DFT results

aqueous cleavage of the Si-Si bond of SiH2-SiH2 in the ring SiH2(SiH2)5 (a cluster model of amorphous silicon) by HF, 3 added explicit waters, c(etchant) = 1 mol/L, along the associative path by ωB97M-V/SMD//B3LYP-D4 (remark: this method missed its lab check; the change with temperature is unreliable) => ΔG‡ at 80 °C (maximum rise in G from the reactants or any prior minimum) 108.6 kJ/mol, log10 of the Eyring rate constant per bond (s⁻¹) at 80 °C and 1 M etchant -3.2
the aqueous cleavage of the Si-H bond of Si(OSiH3)(SiH3)2-H (a cluster model of silicon's native oxide) by NH2O⁻, 3 further explicit waters, etchant at 1 mol/L, associative path by ωB97M-V/SMD//B3LYP-D4 (remark: this method missed its lab check; the change with temperature is unreliable) => ΔG‡ at 80 °C (maximum rise in G from the reactants or any prior minimum) 73.6 kJ/mol, log10 of the Eyring rate constant per bond (s⁻¹) at 80 °C and 1 M etchant 2.0
Si-O bond cleavage of SiF2-O in ring SiF2O(SiH2O) (strained-SiO2 cluster model) by H2O with H3PO4 assistance, in aqueous solution, 3 added explicit waters, c(etchant) = 1 mol/L, along the associative path by ωB97M-V/SMD//B3LYP-D4 (remark: this method missed its lab check; the change with temperature is unreliable; rough, as its top isn't a saddle) => ΔG‡ at 80 °C (maximum rise in G from the reactants or any prior minimum) 39.4 kJ/mol, log10 of the Eyring rate constant per bond (s⁻¹) at 80 °C and 1 M etchant 7.0, ΔG‡ at 160 °C (maximum rise in G from the reactants or any prior minimum) 53.4 kJ/mol, log10 of the Eyring rate constant per bond (s⁻¹) at 160 °C and 1 M etchant 6.5
aqueous Si–H hydrolysis on silicon with H3PO4 as promoter (cluster model: Si(SiH3)(OH)2-H), 3 added explicit waters, c(etchant) = 1 mol/L, along the associative path by ωB97M-V/SMD//B3LYP-D4 (remark: this method missed its lab check; the change with temperature is unreliable) => ΔG‡ at 80 °C (maximum rise in G from the reactants or any prior minimum) 105.1 kJ/mol, log10 of the Eyring rate constant per bond (s⁻¹) at 80 °C and 1 M etchant -2.7, ΔG‡ at 160 °C (maximum rise in G from the reactants or any prior minimum) 120.7 kJ/mol, log10 of the Eyring rate constant per bond (s⁻¹) at 160 °C and 1 M etchant -1.6
the aqueous oxidation of the Si-Si bond of SiH-Si at a corner of a ten-atom cage cut from silicon and capped with H, as on a (111) face (a cluster model of silicon) by ClO⁻, 3 further explicit waters, etchant at 1 mol/L, multistep oxidation by ωB97M-V/SMD//B3LYP-D4 (remark: this method missed its lab check; the change with temperature is unreliable; only the oxidant's O transfer was searched, and its Cl transfer may be much faster) => ΔG‡ at 80 °C (maximum rise in G from the reactants or any prior minimum) 71.4 kJ/mol, log10 of the Eyring rate constant per bond (s⁻¹) at 80 °C and 1 M etchant 2.3
attack of water on SiF3-OSn(OH)3 (a cluster representing tin silicate) that breaks the Si–O bond in aqueous solution, extra explicit H2O: 3, medium: pure water, mechanism: associative by ωB97M-V/SMD//B3LYP-D4 (remark: this method missed its lab check; the change with temperature is unreliable; the metal has fewer neighbors than in many solids, so may react far more easily than its film; the metal may hold too few waters; forms with a further bridge, which can be much lower, were left out) => ΔG‡ at 80 °C (maximum rise in G from the reactants or any prior minimum) 42.6 kJ/mol, log10(k_Eyring/s⁻¹) per bond at 80 °C in pure water 6.6, ΔG‡ at 160 °C (maximum rise in G from the reactants or any prior minimum) 46.4 kJ/mol, log10(k_Eyring/s⁻¹) per bond at 160 °C in pure water 7.4
the aqueous cleavage of the Si-O bond of Si(OH)2F-OH by H2PO4⁻, 3 further explicit waters, etchant at 1 mol/L, associative path by ωB97M-V/SMD//B3LYP-D4 (remark: this method missed its lab check; the change with temperature is unreliable) => ΔG‡ at 80 °C (maximum rise in G from the reactants or any prior minimum) 41.3 kJ/mol, log10 of the Eyring rate constant per bond (s⁻¹) at 80 °C and 1 M etchant 6.8, ΔG‡ at 160 °C (maximum rise in G from the reactants or any prior minimum) 57.1 kJ/mol, log10 of the Eyring rate constant per bond (s⁻¹) at 160 °C and 1 M etchant 6.1
the aqueous cleavage of the Si-Ge bond of Si(GeH3)(OH)2-GeH3 (a cluster model of SiGe) by water, 1 further explicit water, in pure water, direct path with no adduct by ωB97M-V/SMD//B3LYP-D4 (remark: this method missed its lab check; the change with temperature is unreliable; ωB97M-V's barriers for Ge and SiGe are far above those from measured etch rates) => ΔG‡ at 80 °C (maximum rise in G from the reactants or any prior minimum) 95.2 kJ/mol, log10(k_Eyring/s⁻¹) per bond at 80 °C in pure water -1.2, ΔG‡ at 160 °C (maximum rise in G from the reactants or any prior minimum) 106.4 kJ/mol, log10(k_Eyring/s⁻¹) per bond at 160 °C in pure water 0.1
aqueous reaction of HF with Si(NH2)2(OH)–NHSiH3 (a molecular model of silicon nitride) to cleave the Si–N linkage, 1 extra explicit H2O, 1 M etchant, associative mechanism by ωB97M-V/SMD//B3LYP-D4 (remark: this method missed its lab check; the change with temperature is unreliable; probably overstates the barrier, as another protonated group would leave first; ωB97M-V's Si-N barriers are far below those from measured etch rates) => ΔG‡ at 80 °C (maximum rise in G from the reactants or any prior minimum) 78.2 kJ/mol, log10 of the Eyring rate constant per bond (s⁻¹) at 80 °C and 1 M etchant 1.3
neutral Si–O bond hydrolysis in Si(OH)2F–OSi(OH)3 (SiO2 cluster model) in water, with 1 more explicit water, in pure H2O, adduct-forming associative path by ωB97M-V/SMD//B3LYP-D4 (remark: this method missed its lab check; the change with temperature is unreliable) => ΔG‡ at 80 °C (maximum rise in G from the reactants or any prior minimum) 86.9 kJ/mol, log10(k_Eyring/s⁻¹) per bond at 80 °C in pure water 0.0, ΔG‡ at 160 °C (maximum rise in G from the reactants or any prior minimum) 102.4 kJ/mol, log10(k_Eyring/s⁻¹) per bond at 160 °C in pure water 0.6
H3O⁺-assisted Si–O scission of Si(NH2)(OH)2-OSiH3 (SiON cluster model) by H3PO4 in water, explicit solvation by 3 extra waters, 1 molar etchant in preassociated form, associative channel by ωB97M-V/SMD//B3LYP-D4 (remark: this method missed its lab check; the change with temperature is unreliable; B3LYP-D4 and ωB97M-V disagree, so the saddle may be misplaced) => ΔG‡ at 80 °C (maximum rise in G from the reactants or any prior minimum) 48.1 kJ/mol, log10 of the per-bond transition state theory rate in s⁻¹ at 80 °C with 1 M preformed etchant complex 5.7, ΔG‡ at 160 °C (maximum rise in G from the reactants or any prior minimum) 65.4 kJ/mol, log10 of the per-bond transition state theory rate in s⁻¹ at 160 °C with 1 M preformed etchant complex 5.1
Si–Si bond oxidation by H2O2 in water (Si(SiH3)(SnH3)(OH)-SiH3 cluster model of SiGeSn), stepwise oxidation mechanism, 3 additional explicit waters, etchant concentration 1 mol/L by ωB97M-V/SMD//B3LYP-D4 (remark: this method missed its lab check; the change with temperature is unreliable) => ΔG‡ at 80 °C (maximum rise in G from the reactants or any prior minimum) 124.7 kJ/mol, log10 of the Eyring rate constant per bond (s⁻¹) at 80 °C and 1 M etchant -5.6